{"formula": "SrP3", "sg": "C2/m", "xc": "r2SCAN shifted to the HSE06 gap", "refractive index at long wavelengths": 3.08, "electronic permittivity": 9.46, "refractive index at 589 nm": 3.59, "birefringence at long wavelengths": 0.315, "birefringence at 589 nm": 0.399, "onset of direct absorption at 1 per μm [eV]": 1.25}
{"formula": "Ca4AlTi3Si4O19F", "sg": "P-1, No. 2", "xc": "r2SCAN shifted to the HSE06 gap", "refractive index at long wavelengths": 1.87, "electronic permittivity": 3.50, "refractive index at 589 nm": 1.91, "birefringence at long wavelengths": 0.121, "birefringence at 589 nm": 0.140, "Abbe number": 30}
{"formula": "SrYAgSeS2", "sg": "Cmcm, No. 63", "xc": "r2SCAN shifted to the HSE06 gap", "refractive index at long wavelengths": 2.43, "electronic permittivity": 5.92, "refractive index at 589 nm": 2.59, "birefringence at long wavelengths": 0.040, "birefringence at 589 nm": 0.051, "onset of direct absorption at 1 per μm [eV]": 2.73}
{"formula": "CsSnH", "sg": "P21/m", "xc": "r2SCAN+rVV10 shifted to the HSE06 gap", "refractive index at long wavelengths": 2.71, "electronic permittivity": 7.33, "refractive index at 589 nm": 3.07, "birefringence at long wavelengths": 0.966, "birefringence at 589 nm": 1.449, "onset of direct absorption at 1 per μm [eV]": 1.29}
{"formula": "Na2VO(P2O7)", "sg": "P4bm, No. 100", "xc": "r2SCAN+U shifted to the HSE06 gap", "refractive index at long wavelengths": 1.62, "electronic permittivity": 2.62, "refractive index at 589 nm": 1.64, "birefringence at long wavelengths": 0.106, "birefringence at 589 nm": 0.112, "Abbe number": 56}
{"formula": "K3BS3", "sg": "P2_1/c, No. 14", "xc": "r2SCAN+rVV10 shifted to the HSE06 gap", "refractive index at long wavelengths": 1.87, "electronic permittivity": 3.52, "refractive index at 589 nm": 1.93, "birefringence at long wavelengths": 0.099, "birefringence at 589 nm": 0.117, "Abbe number": 21}
{"formula": "MgTi2O5", "sg": "P2_1, No. 4", "xc": "r2SCAN shifted to the HSE06 gap", "refractive index at long wavelengths": 2.09, "electronic permittivity": 4.35, "refractive index at 589 nm": 2.15, "birefringence at long wavelengths": 0.081, "birefringence at 589 nm": 0.089, "Abbe number": 25, "experiment": "MgTi2O5 (Cmcm): refractive index = 2.11 (at 589 nm, least principal value)"}
{"formula": "Cs2RbYBr6", "sg": "P21/c", "xc": "r2SCAN+rVV10 shifted to the HSE06 gap", "refractive index at long wavelengths": 1.69, "electronic permittivity": 2.87, "refractive index at 589 nm": 1.72, "birefringence at long wavelengths": 0.008, "birefringence at 589 nm": 0.008, "Abbe number": 34}
{"formula": "AuSe2O5", "sg": "C2/c, No. 15", "xc": "r2SCAN+rVV10 shifted to the HSE06 gap", "refractive index at long wavelengths": 2.25, "electronic permittivity": 5.07, "refractive index at 589 nm": 3.09, "birefringence at long wavelengths": 0.357, "birefringence at 589 nm": 2.308, "onset of direct absorption at 1 per μm [eV]": 1.99}
{"formula": "LiPaGeS4", "sg": "Imma, No. 74", "xc": "r2SCAN shifted to the HSE06 gap", "refractive index at long wavelengths": 2.62, "electronic permittivity": 6.89, "refractive index at 589 nm": 2.97, "birefringence at long wavelengths": 0.151, "birefringence at 589 nm": 0.167, "onset of direct absorption at 1 per μm [eV]": 2.10}
{"formula": "C7H5F2NO2", "sg": "P2_12_12_1, No. 19", "xc": "r2SCAN+rVV10 shifted to the HSE06 gap", "refractive index at long wavelengths": 1.73, "electronic permittivity": 3.00, "refractive index at 589 nm": 1.78, "birefringence at long wavelengths": 0.046, "birefringence at 589 nm": 0.053, "Abbe number": 23}
{"formula": "SrThBr6", "sg": "C2/m, No. 12", "xc": "r2SCAN+rVV10 shifted to the HSE06 gap", "refractive index at long wavelengths": 1.82, "electronic permittivity": 3.32, "refractive index at 589 nm": 1.86, "birefringence at long wavelengths": 0.031, "birefringence at 589 nm": 0.033, "Abbe number": 28}